Computed values

## CaMg6Y2 (P6/mmm)
HSE06 results
remark: doubtful: it includes the strain energy of another functional's geometry
E_f: -0.07 eV atom⁻¹

## Ca3MgIn4 (P4/mmm)
HSE06 results
remark: doubtful: it includes the strain energy of another functional's geometry
E_f: -0.40 eV atom⁻¹

## Hg2Pb2S3Se (P3m1)
PBEsol results
E_f: -0.32 eV atom⁻¹

## CsPS3 (Immm)
HSE06 results
E_f: -0.79 eV atom⁻¹

## K2NaTiOF5 (I4mm)
SevenNet-l3i5 (machine-learned potential) results
E_f: -3.09 eV atom⁻¹

## Ta4WMn5 (P4/mmm)
HSE06 results
remark: doubtful: it includes the strain energy of another functional's geometry
E_f: 0.46 eV atom⁻¹

## Nb2AsP (Cm)
r²SCAN results
E_f: -0.94 eV atom⁻¹

## AuLaZn2 (Cmcm)
PBEsol results
E_f: -0.53 eV atom⁻¹

## BrF2NaSn (P21/m)
HSE06 results
remark: doubtful: it includes the strain energy of another functional's geometry
E_f: -2.09 eV atom⁻¹

## HfTe (P-6m2)
HSE06 results
remark: doubtful: it includes the strain energy of another functional's geometry
E_f: -0.83 eV atom⁻¹

## Hf2Ti2N (Cmmm)
optB86b-vdW results
remark: doubtful: it includes the strain energy of another functional's geometry
E_f: -0.81 eV atom⁻¹

## Al5NiRh6 (Cmmm)
SevenNet-l3i5 (machine-learned potential) results
E_f: -0.93 eV atom⁻¹